Simulation summary

According to HSE06, a (0001)-oriented surface of YF₃ (yttrium fluoride) [#165] (t_film = 6.9 Å) has a surface energy of 0.5 J m-2.

According to optB88-vdW, a (110)-oriented surface of chalcopyrite ZnSiSb₂ (t_film = 12.8 Å) (remark: doubtful: it includes the strain energy of another functional's geometry) has a surface energy of 0.6 J m-2.

At the PET-OMat-S (machine-learned potential) level, the (010) surface of YRuSi [Pnma] (6.4 Å film) shows a surface energy of 1.5 J m-2.

Experimentally, the (110) surface of ZnTe (F-43m) has a surface energy of 0.56 J/m² ((110) face, fracture energy, fracture experiments). According to PBEsol, a (110)-oriented surface of ZnTe (zinc telluride) (t_film = 8.6 Å) has a surface energy of 0.3 J m-2.

At the PBEsol level, a (100)-oriented surface of NbRhO₄ [#109] (t_film = 10.1 Å) shows a surface energy of 1.1 J m-2.

At the MACE-MPA-0 (machine-learned potential) level, the (101) surface of Sr3Al2O6 [I4/mmm] (7.4 Å film) shows a surface energy of 0.8 J m-2.

According to PET-OMAD-S (machine-learned potential), a (112̄0)-oriented surface of IrLiCs₂Br₆ [#164] (t_film = 7.4 Å) has a surface energy of 0.1 J m-2.

As measured, Ni (Fm-3m) has a mean surface energy of 1.86 J/m². According to PBEsol, a (111)-oriented surface of Ni (nickel) (t_film = 8.0 Å) has a surface energy of 2.3 J m-2.